Calculations on scandium chromium telluride (ScCrTe₃) (Fddd, orthorhombic) with r2SCAN yield a mass density of 5.59 g/cm³, a formation energy ΔE_cp relative to the most competing phases of 34 meV atom⁻¹ and a cohesive energy of the solid of 3.78 eV/atom.
Calculations on cobalt arsenide (Co₂As) (P6̄2m, hexagonal) with r2SCAN yield a mass density of 8.81 g/cm³, a formation energy ΔE_cp relative to the most competing phases of 133 meV atom⁻¹, a cohesive energy of the solid of 4.11 eV/atom and a N(E_F) of 0.28 per eV per atom. Measurements on Co2As (phase not stated) find a density of 8.28 g/cm³.